Computed values

| Formula | Space group | Theory | Remark | Result |
|---|---|---|---|---|
| aluminum lanthanum indium silicide Al2LaInSi | No. 107 | PET-OMat-S (machine-learned potential) | doubtful: it relaxed to a cell whose proportions differ from the given one's by over 8% | GH 15.97 GPa; E_Hill 44.23 GPa; second-order elastic constant C11 88.85 GPa; second-order elastic constant C12 72.82 GPa; second-order elastic constant C13 46.75 GPa; second-order elastic constant C33 76.31 GPa |
| SnGeSeTe | No. 99 | SOGGA11 | - | GH 28.48 GPa; E_Hill 72.46 GPa; second-order elastic constant C11 113.3 GPa; second-order elastic constant C12 77.09 GPa; second-order elastic constant C13 -2.54 GPa; second-order elastic constant C33 118.8 GPa |
| Ag2HgSiTe4 | No. 121 | SevenNet-l3i5 (machine-learned potential) | - | GH 12.10 GPa; E_Hill 32.62 GPa; second-order elastic constant C11 48.08 GPa; second-order elastic constant C12 30.86 GPa; second-order elastic constant C13 30.48 GPa; second-order elastic constant C33 42.42 GPa |
| RbKPtF6 | P312 | SevenNet-0 (machine-learned potential) | - | GH 5.46 GPa; E_Hill 14.69 GPa; second-order elastic constant C11 30.43 GPa; second-order elastic constant C12 21.34 GPa; second-order elastic constant C13 10.16 GPa; second-order elastic constant C33 14.98 GPa |
| cesium potassium rhodium hydride Cs2KRhH6 | No. 225 | MACE-MPA-0 (machine-learned potential) | - | GH 12.47 GPa; E_Hill 32.76 GPa; second-order elastic constant C11 41.28 GPa; second-order elastic constant C12 23.27 GPa; second-order elastic constant C44 15.51 GPa; Poisson's ratio (Voigt–Reuss–Hill average) 0.314 |
| Rb2AsBr5 | I4mm | PET-OMat-S (machine-learned potential) | - | GH 4.54 GPa; E_Hill 11.56 GPa; second-order elastic constant C11 14.78 GPa; second-order elastic constant C12 4.89 GPa; second-order elastic constant C13 6.05 GPa; second-order elastic constant C33 13.10 GPa |
| Sn5SiC6 | No. 8 | PET-OMat-S (machine-learned potential) | - | GH 66.93 GPa; E_Hill 166.8 GPa; maximum phonon frequency at Γ (simulation cell) 1009 cm-1; E_mix (ref. SiC and SnC, both Imm2) 71.15 meV/atom; Poisson's ratio (Voigt–Reuss–Hill average) 0.246; polycrystalline longitudinal sound velocity 5.693 km/s |
| Rb-Ba-Bi compound RbBaBi | No. 129 | DFT (PBEsol) | - | GH 6.40 GPa; E_Hill 16.81 GPa; second-order elastic constant C11 23.78 GPa; second-order elastic constant C12 13.40 GPa; second-order elastic constant C13 8.53 GPa |